Simulation summary

With MACE-MPA-0 (machine-learned potential), we obtain for Al4PAs3 (Amm2) (under biaxial strain of -1.6% in the (001) plane) an E_strain of 3.662 meV/atom and a direction-averaged in-plane stress σip (positive for tension) of -1.616 GPa.

With rev-vdW-DF2, we obtain for Hf3S4Se2 (P-3m1) (applied [0001]–[1-100] shear of +2.25%) an E_strain of 0.434 meV/atom and a shear stress σs of 0.278 GPa.

With PW91, we obtain for w-BN (under biaxial strain of -2.25% in the (0001) plane) an E_strain of 21.18 meV/atom and a direction-averaged in-plane stress σip (positive for tension) of -26.39 GPa.

With DFT (PBE), we obtain for CdZn2Te3 (I-4m2) (applied [001]–[110] shear of +3%) an E_strain of 2.170 meV/atom and a shear stress σs of 0.733 GPa.

Calculations on Sn4C3Ge (R3m) (under biaxial strain of +2.4% in the (0001) plane) with DFT-LDA (remark: doubtful) yield an E_strain of 12.04 meV/atom.

With PET-OMAD-S (machine-learned potential), we obtain for InTl2GaSe4 (P2/m) (+1% biaxial strain in the (001) plane) an E_strain of 1.318 meV/atom and a direction-averaged in-plane stress σip (positive for tension) of 0.832 GPa.

With DFT-LDA, we obtain for α-cristobalite SiO2 (P4_32_12) (applied [001]–[100] shear of +6.75%) an E_strain of 13.28 meV/atom and a shear stress σs of 4.189 GPa.

Calculations on TlAlSe2 (I4/mcm) (under biaxial strain of +0.75% in the (100) plane) with PET-MAD-S 1.6 (machine-learned potential) yield an E_strain of 0.701 meV/atom and a direction-averaged in-plane stress σip (positive for tension) of 0.546 GPa.

Calculations on GeSn2N4 (P2_1/m) (under biaxial strain of +3% in the (001) plane) with DFT (PBE) yield an E_strain of 15.54 meV/atom and a direction-averaged in-plane stress σip (positive for tension) of 5.329 GPa.

With PBE+D3(BJ), we obtain for In3GaSe4 (P3m1) (uniaxial [1-100] strain of +1%) an E_strain of 0.528 meV/atom and an axial stress under uniaxial loading (tensile positive) of 0.611 GPa.

With DFT (PBEsol), we obtain for neighborite (NaMgF3) (uniaxial [100] strain of +3%) an E_strain of 3.100 meV/atom and an axial stress under uniaxial loading (tensile positive) of 3.321 GPa.

Calculations on AgInBr2 (P-3m1) (under biaxial strain of +3% in the (0001) plane) with optB88-vdW yield an E_strain of 4.951 meV/atom and a direction-averaged in-plane stress σip (positive for tension) of 0.908 GPa.

With PET-MAD-S 1.6 (machine-learned potential), we obtain for 2H-CuInO2 (P63/mmc) (+0.8% biaxial strain in the (11-20) plane) an E_strain of 1.438 meV/atom and a direction-averaged in-plane stress σip (positive for tension) of 2.097 GPa.

With rigid-ion Morse (force field), we obtain for SnGeO4 (Cmmm) (under biaxial strain of +3% in the (010) plane) an E_strain of 35.87 meV/atom and a direction-averaged in-plane stress σip (positive for tension) of 16.86 GPa.

With Vashishta (force field), we obtain for 4H-SiC (under biaxial strain of +3% in the (0001) plane) an E_strain of 23.80 meV/atom and a direction-averaged in-plane stress σip (positive for tension) of 11.55 GPa.

Calculations on CsRbTeI6 (F-43m) (+3% uniaxial strain along [001]) with DFT (PBE) yield an E_strain of 1.005 meV/atom and an axial stress under uniaxial loading (tensile positive) of 0.229 GPa.